{"compound": "TaSi2", "space_group": "P6222", "system": "free-standing 1.61 nm thick (10-10) film, 23 atomic layers, both faces Si-terminated and cut 0.66 Å above the next Si layer, 300 K, current along [1-210], by projection on atomic spheres", "method": "r2SCAN", "share of the ballistic conductance (layer 19 from the top, Si) [%]": 1.3, "share of the ballistic conductance (layer 20 from the top, Si) [%]": 1.0, "share of the ballistic conductance (layer 21 from the top, Ta) [%]": 15.1, "share of the ballistic conductance (layer 22 from the top, Si) [%]": 1.2, "share of the ballistic conductance (layer 23 from the top, Si) [%]": 5.7}